Computed values

Within r²SCAN, a Ga atom (neighbours O at 1.84, 1.85, 1.89 and 1.94 Å; nearest metal Zn at 3.00 Å; 4.5 Å from the defect) at an O vacancy holding one H (charge 0; as H on metal; the missing O was bonded to 1 Ga and 3 Zn; nearest metals Zn at 1.9 Å, Zn at 2.1 Å, Ga at 2.1 Å, Zn at 3.0 Å and Ga at 3.3 Å) in amorphous ternary oxide containing gallium and zinc in a mole ratio of 1 to 1 (remark: not checked against measurements; a learned potential made the glass; the structure isn't a minimum in HSE06; it may ionize in a larger cell; this method's Ga and In couplings were 30 to 70% too small in two measured radicals; the isotropic part lacks core polarization; this form is never the stable one in HSE06) is found to have a ⁶⁹Ga isotropic HFC constant of 164 MHz, a smallest-magnitude principal component of the ⁶⁹Ga HFC tensor of 163 MHz, an intermediate-magnitude principal component of the gallium-69 hyperfine interaction of 163 MHz and a largest-magnitude principal component of the gallium-69 hyperfine interaction of 165 MHz.
A Ga atom (neighbours O at 1.83, 1.90, 2.00 and 2.00 Å; nearest metal Ga at 2.83 Å; 2.13 Å from the defect) at an O vacancy (charge +1; the missing O was bonded to 3 Ga; nearest metals Ga at 1.6 Å, Ga at 2.1 Å, Ga at 2.2 Å, Ga at 3.1 Å and Zn at 3.3 Å) in amorphous ternary oxide containing gallium and zinc in a mole ratio of 2 to 1 was studied in LAK on r2SCAN geometries (remark: not checked against measurements; a learned potential made the glass; the isotropic part lacks core polarization; this form is never the stable one in HSE06), where its ⁶⁹Ga isotropic HFC constant equals 234 MHz, its smallest-magnitude principal component of the ⁶⁹Ga HFC tensor equals 203 MHz, its intermediate-magnitude principal component of the gallium-69 hyperfine interaction equals 204 MHz and its largest-magnitude principal component of the gallium-69 hyperfine interaction equals 296 MHz.
A Ga atom (neighbours O at 1.83, 1.84 and 1.89 Å; H at 1.63 Å; nearest metal In at 2.94 Å; 1.63 Å from the defect) at an O vacancy holding one H (charge 0; as H on metal; the missing O was bonded to 2 In and 1 Ga; nearest metals Ga at 2.0 Å, In at 2.1 Å, In at 2.2 Å, In at 3.2 Å and Zn at 3.3 Å) in amorphous In-Ga-Zn-O (In:Ga:Zn = 1:2:1) was studied in HSE06 on r2SCAN geometries (remark: not checked against measurements; a learned potential made the glass; it may ionize in a larger cell; this method's Ga and In couplings were 30 to 70% too small in two measured radicals; the isotropic part lacks core polarization; this form is never the stable one in HSE06), where its ⁶⁹Ga isotropic HFC constant equals 407 MHz, its smallest-magnitude principal component of the ⁶⁹Ga HFC tensor equals 386 MHz, its intermediate-magnitude principal component of the gallium-69 hyperfine interaction equals 388 MHz and its largest-magnitude principal component of the gallium-69 hyperfine interaction equals 446 MHz.
Within HSE06 on r2SCAN geometries, a Ga atom (neighbours O at 1.83, 1.87, 1.88 and 1.90 Å; nearest metal In at 3.11 Å; 6.9 Å from the defect) at an O vacancy holding one H (charge 0; as H on metal; the missing O was bonded to 1 In and 2 Ga; nearest metals Ga at 1.7 Å, Ga at 2.1 Å, In at 3.0 Å, Ga at 3.2 Å and Ga at 3.3 Å) in amorphous In-Ga-Zn-O (In:Ga:Zn = 1:4:1) (remark: not checked against measurements; a learned potential made the glass; it may ionize in a larger cell; this method's Ga and In couplings were 30 to 70% too small in two measured radicals; the isotropic part lacks core polarization; this form is never the stable one in HSE06) is found to have a ⁶⁹Ga isotropic HFC constant of 101 MHz, a smallest-magnitude principal component of the ⁶⁹Ga HFC tensor of 99.0 MHz, an intermediate-magnitude principal component of the gallium-69 hyperfine interaction of 99.0 MHz and a largest-magnitude principal component of the gallium-69 hyperfine interaction of 107 MHz.